Crystal, Symmetry, Case, Method, Remark, Result
tetragonal MnCrNbO6, #102, -, r2SCAN+U and HSE06, signs depend on the cell's orientation, piezoelectric coefficient d15 -3.9 pC/N; piezoelectric coefficient d31 -0.5 pC/N; piezoelectric coefficient d33 0.8 pC/N
SrLa2Fe2O7, I4mm, -, r2SCAN+U, has imaginary modes, minimum phonon frequency (negative if imaginary) -141 1/cm; upper limit of the phonon spectrum 750 1/cm; highest long-wavelength LO phonon frequency ωLO 696 1/cm
orthorhombic MnPd2, #62, at T = 600 K, r2SCAN meta-GGA, -, size of cubic forces relative to harmonic forces in per cent for classical thermal motion 26; four-phonon scattering as a percentage of all scattering of heat-carrying phonons 13; coherence contribution to lattice thermal conductivity in percent 16
CaTiSi2O7, C2, electrons, HSE06 + SOC, "The electrons are so heavy that they may hop rather than move in bands, which the calculation assumes", "Seebeck coefficient (1e+18 cm⁻³ doping, 600 K) -853 uV/K; Seebeck coefficient (1e+19 cm⁻³ doping, 600 K) -655 uV/K; Seebeck coefficient (1e+20 cm⁻³ doping, 600 K) -456 uV/K; Seebeck coefficient (1e+21 cm⁻³ doping, 600 K) -261 uV/K"